Simulation summary

| formula | system | method | remark | ΔEB(Zn 1s, initial state) with respect to the pristine-film Zn average [eV] | initial-state ΔBE(Zn 1s) vs. the same atom without the defect [eV] |
|---|---|---|---|---|---|
| InGaZnO₄ in the amorphous phase | Zn atom (bonded to 4 O; 3.50 Å from the defect) at an O vacancy (charge +2; the missing O was bonded to 3 In and 1 Zn; nearest metals In at 2.1 Å, Zn at 2.2 Å, In at 2.4 Å, In at 2.9 Å and Ga at 3.0 Å) | r2SCAN meta-GGA | not checked against measurements; a learned potential made the glass; without the cell's charged background, about 0.2 eV higher per unit of positive charge; with the core hole its sign may differ | 0.54 | 0.14 |